| compound | symmetry | system | theory | result |
|---|---|---|---|---|
| tetragonal Hf₁₂ZrAl₃ | P4/mmm | neutral Al on the Hf site (site 2 of 5), supercell size: 32 atoms | DFT (r2SCAN) | mean outward shift of the defect site's first shell of neighbours -0.052 Å; largest shift of a host atom 0.103 Å |
| orthorhombic LaYSc₂O₆ | Pmn2₁ | neutral Sc on the Y site, supercell size: 40 atoms | hybrid DFT (HSE06) | mean outward shift of the defect site's first shell of neighbours -0.098 Å; largest shift of a host atom 0.171 Å |
| monoclinic Pt₅NiGe₃ | Cm | neutral Pt on the Ge site (next to 1 Ni and 8 Pt), supercell size: 27 atoms | DFT (r2SCAN) | mean outward shift of the defect site's first shell of neighbours 0.152 Å |
| tetragonal MgZn₂S₃ | I4̄m2 | neutral Mg vacancy, supercell size: 30 atoms | DFT (r2SCAN) | mean outward shift of the defect site's first shell of neighbours -0.093 Å; largest shift of a host atom 0.139 Å |